First-principles data

The reaction AlHMe2 → AlCH3* + H* + CH3* (in which further bonds part too; AlHMe2 = hydridodimethylaluminium) on clean (0001) surface of ruthenium (1.01 nm² periodic slab model) was studied in optB88-vdW//r²SCAN+rVV10 (remark: not checked against measurements), where its energy change from isolated reactants to adsorbed products, surface annealed equals -3.15 eV.

Within r²SCAN+rVV10, the reaction MoO2Cl2 → MoO2Cl* + Cl* at a full inhibitor layer of aniline (bound by aniline + OH* → C6H6N* + H2O; 3.6 per nm²), less one molecule per cell, on (0001) surface of wurtzite CoO bearing 5.7 bridging OH groups per square nanometre, representing cobalt native oxide (1.40 nm² periodic slab model) (remark: not checked against measurements; other bonds change too) is found to have an adsorbed-product state energy with respect to the isolated reactants of -3.21 eV.

The reaction O-[C5H10F3Si]* + Ru(EtCp)2 → O-Ru(EtCp)* + [C5H10F3Si]EtCp (Ru(EtCp)2 = bis(ethylcyclopentadienyl)ruthenium) at a full inhibitor layer of (dimethylamino)dimethyl(3,3,3-trifluoropropyl)silane (bound by SiMe2(C2H4CF3)(NMe2) + H* → SiC5H10F3* + C2H7N; 2.1 per nm²), less one molecule per cell, on a-SiO₂ with an OH site density of 4.1 sites/nm² (1.45 nm² periodic slab model) was studied in HSE06-D3(BJ)//r²SCAN+rVV10 (remark: not checked against measurements; one patch of a glass that a learned potential made; the slab has a lower form), where its adsorbed-product state energy with respect to the isolated reactants equals 2.10 eV.

The reaction Ru(chd)(cymene·H)* + H2 → Ru(cymene·H)(H2)* + chd on amorphous WO3 with 4.1 OH per nm² (a model of tungsten's native oxide), carrying the product of O-H* + Ru(cymene)(chd) → O-Ru(chd)(cymene·H)* (1.46 nm² periodic slab model) was studied in rev-vdW-DF2//r²SCAN+rVV10 (remark: not checked against measurements; one patch of a glass that a learned potential made), where its reaction energy to the fully separated products, referenced to the separated reactants equals 0.82 eV.

Within rev-vdW-DF2//r²SCAN+rVV10, the reaction MoF6 → MoF5* + F* (opening one of the surface's Si-N bonds) on β-Si₃N₄(0001) with 6.0 Si-H/nm² and 6.0 NH/nm² (1.50 nm² periodic slab model) (remark: not checked against measurements) is found to have an adsorbed-product state energy with respect to the isolated reactants of 0.28 eV.

Within optB88-vdW//r²SCAN+rVV10, the reaction MoCl5 → MoCl4* + Cl* at a full inhibitor layer of (dimethylamino)trimethylsilane (bound by SiMe3(NMe2) + H* → SiC3H9* + C2H7N; 2.7 per nm²), less one molecule per cell, on a-MoO₃ surface (4.1 OH nm⁻²) representing the native oxide of molybdenum (1.46 nm² periodic slab model) (remark: not checked against measurements; a surface atom is drawn up, over an unknown barrier; one patch of a glass that a learned potential made) is found to have an adsorbed-product state energy with respect to the isolated reactants of -1.00 eV.

Within optB88-vdW//r²SCAN+rVV10, the reaction Ru(dmbd)(CO)3 → Ru(dmbd)(CO)2* + CO* (Ru(dmbd)(CO)3 = tricarbonyl(2,3-dimethylbutadiene)ruthenium) on bare cubic-phase TaN(100) with a distortion (1.54 nm² periodic slab model) (remark: not checked against measurements; a structure isn't fully relaxed; its electronic state is in doubt; the ideal slab's distortion is peculiar to this cell) is found to have an energy change from isolated reactants to adsorbed products, surface annealed of -2.69 eV.

The reaction [C6H6N]* + HfCl4 → Cl* + [C6H6N]HfCl3 at a full inhibitor layer of aniline (bound by aniline + OH* → C6H6N* + H2O; 4.6 per nm²) on hydroxylated monoclinic HfO2(-111), with 2.3 terminal OH and 2.3 bridging OH per nm² (1.31 nm² cell) was studied in r²SCAN+rVV10 (remark: not checked against measurements), where its adsorbed-product state energy with respect to the isolated reactants equals -0.33 eV and its reaction energy to the fully separated products, referenced to the separated reactants equals 0.38 eV.

Within optB88-vdW//r²SCAN+rVV10, the reaction Ru(acac)2(CO)2 → C12H13O6Ru* + H* (by C-H scission; Ru(acac)2(CO)2 = bis(acetylacetonato)dicarbonylruthenium) on clean (111) surface of copper (1.48 nm² periodic slab model) (remark: not checked against measurements) is found to have an energy change from isolated reactants to adsorbed products, surface annealed of -0.47 eV.

Within optB88-vdW//r²SCAN+rVV10, the reaction Ru(EtCp)* + H2 → RuH* + EtCpH on TiN(111), with a full layer of O in the places of the next N, and H on one O in three, carrying the product of O-H* + Ru(EtCp)2 → O-Ru(EtCp)* + EtCpH (0.93 nm² cell) (remark: not checked against measurements; a structure isn't fully relaxed; the precursor's own reaction is doubtful) is found to have an adsorbed-product state energy with respect to the isolated reactants of 0.56 eV, a reaction energy to the fully separated products, referenced to the separated reactants of 2.68 eV and a by-product desorption energy of 2.12 eV.

Within rev-vdW-DF2//r²SCAN+rVV10, the reaction MoO2Cl2 → MoOCl2* + O* at a full inhibitor layer of butanethiol (bound by BuSH → C4H9S* + ½ H2; 6.1 per nm²), less one molecule per cell, on clean (110) surface of tungsten (1.48 nm² periodic slab model) (remark: not checked against measurements; the reference layer relaxed to a lower form) is found to have an adsorbed-product state energy with respect to the isolated reactants of -3.87 eV.

Within optB88-vdW//r²SCAN+rVV10, the reaction MoCl5 → MoCl4* + Cl* at a full inhibitor layer of ethanol (bound by EtOH → C2H5O* + H*; 5.1 per nm²) on bare C54-phase TiSi₂(001) (1.57 nm² periodic slab model) (remark: not checked against measurements; the inhibitors move aside, over an unknown barrier; the slab has a lower form) is found to have an adsorbed-product state energy with respect to the isolated reactants of -1.66 eV.

The reaction O-H* + HfCp(NMe2)3 → O-Hf(NMe2)3* + CpH (HfCp(NMe2)3 = (cyclopentadienyl)tris(dimethylamido)hafnium) on amorphous InGaZnO4 with 6.9 OH per nm² (1.16 nm² cell) was studied in r²SCAN+rVV10 (remark: not checked against measurements; one patch of a glass that a learned potential made; the slab has a lower form), where its adsorbed-product state energy with respect to the isolated reactants equals -2.22 eV, its reaction energy to the fully separated products, referenced to the separated reactants equals -1.87 eV, its ΔEr for non-interacting reactants going to non-interacting products, with the surface annealed equals -2.18 eV and its by-product desorption energy equals 0.35 eV.

Within r²SCAN+rVV10, the reaction [C8H17O3P]H* + MoO2Cl2 → [C8H17O3P]MoO2Cl* + HCl at a full inhibitor layer of octylphosphonic acid (bound by OctPO3H2 → OctPO3H2*; 4.5 per nm²), less one molecule per cell, on amorphous Al2O3 with 7.2 OH per nm² (1.11 nm² cell) (remark: not checked against measurements; a chelated product may be lower; one patch of a glass that a learned potential made; the reference layer relaxed to a lower form; the slab has a lower form) is found to have a reaction energy to the fully separated products, referenced to the separated reactants of 0.16 eV.

Within RPBE//r²SCAN+rVV10, the reaction Ru(acac)2(CO)2 → Ru(acac)2(CO)* + CO* (Ru(acac)2(CO)2 = bis(acetylacetonato)dicarbonylruthenium) on bare Co(0001) (1.47 nm² cell) (remark: not checked against measurements) is found to have an adsorbed-product state energy with respect to the isolated reactants of 0.56 eV.

The reaction MoOCl4 → MoOCl4 (which only trades Cl with the surface, and is left with no bond to it) on Si(100)-(2×1) with two Cl per dimer, one on each dimer atom (1.18 nm² periodic slab model) was studied in HSE06-D3(BJ)//r²SCAN+rVV10 with a ωB97M-V cluster correction (remark: not checked against measurements; a product has no bond to the surface, and might desorb), where its adsorbed-product state energy with respect to the isolated reactants equals -0.37 eV.

The reaction Ru(C5H5)* + H2 → RuH* + CpH on amorphous Ta₂O₅, 4.7 OH per nm², after the RuCp2 reaction O-H* + RuCp2 → O-Ru(C₅H₅)* + CpH (1.27 nm² periodic slab model) was studied in ωB97M-V//r²SCAN+rVV10 (remark: not checked against measurements; one patch of a glass that a learned potential made; the reference surface relaxed to a lower form; the slab has a lower form), where its reaction energy to the fully separated products, referenced to the separated reactants equals 2.77 eV.

The reaction Ru(acac)2(CO)2 → RuC12H14O6* (in which its C bonds to the surface's O; Ru(acac)2(CO)2 = bis(acetylacetonato)dicarbonylruthenium) on amorphous TiO2 with 4.1 OH per nm² (1.46 nm² cell) was studied in optB88-vdW//r²SCAN+rVV10 (remark: not checked against measurements; one patch of a glass that a learned potential made), where its adsorbed-product state energy with respect to the isolated reactants equals -0.64 eV.

The reaction Cl* + Si3H8 → SiH3* + SiH2(SiH3)Cl on Si0.5Ge0.5(100)-(2×1), with one Cl on each dimer atom (1.22 nm² cell) was studied in ωB97M-V//r²SCAN+rVV10 (remark: not checked against measurements; one random arrangement of the alloy), where its adsorbed-product state energy with respect to the isolated reactants equals -1.10 eV, its reaction energy to the fully separated products, referenced to the separated reactants equals -0.74 eV and its by-product desorption energy equals 0.36 eV.

The reaction Ru(C5H5)Et(CO)* + H2 → RuHEt(CO)* + CpH on AlN(0001), with NH2 on three in four of the top Al atoms and NH3 on the rest, carrying the product of RuCpEt(CO)2 → Ru(C5H5)Et(CO)* + CO (1.00 nm² cell) was studied in r²SCAN+rVV10 (remark: not checked against measurements; other bonds change too; the polar slab has an unscreened field; the precursor's own reaction is doubtful), where its adsorbed-product state energy with respect to the isolated reactants equals 0.33 eV and its by-product desorption energy equals 0.88 eV.

Within rev-vdW-DF2//r²SCAN+rVV10, the reaction Hf(OiPr)4 → C12H27HfO4* + H* (by C-H scission; Hf(OiPr)4 = tetraisopropoxohafnium) on clean (111) surface of platinum (1.67 nm² periodic slab model) (remark: not checked against measurements; its electronic state is in doubt) is found to have an energy change from isolated reactants to adsorbed products, surface annealed of -2.42 eV.

Within r²SCAN+rVV10, the reaction N-H* + Hf(OtBu)4 → N-Hf(OtBu)3* + tBuOH (Hf(OtBu)4 = tetrakis(tert-butoxo)hafnium) on amorphous Si₂N₂O (1.7 NH₂/nm², 3.4 OH/nm², 3.4 NH/nm²) (1.18 nm² periodic slab model) (remark: not checked against measurements; its edge-sharing tetrahedra may be unusually reactive; one patch of a glass that a learned potential made; the slab has a lower form) is found to have an adsorbed-product state energy with respect to the isolated reactants of -1.11 eV, a reaction energy to the fully separated products, referenced to the separated reactants of -0.11 eV, a ΔEr for non-interacting reactants going to non-interacting products, with the surface annealed of -0.34 eV and a by-product desorption energy of 1.00 eV.

The reaction MoF5* + H2 → MoHF4* + HF on Cu₂O(100) (5.6 bridging OH/nm², a model of copper's native oxide) after O-H* + MoF₆ → O-MoF₅* + HF, with its product in place (1.43 nm² periodic slab model) was studied in rev-vdW-DF2//r²SCAN+rVV10 (remark: not checked against measurements; other bonds change too; the precursor's own reaction is doubtful), where its reaction energy to the fully separated products, referenced to the separated reactants equals 1.80 eV and its by-product desorption energy equals 0.74 eV.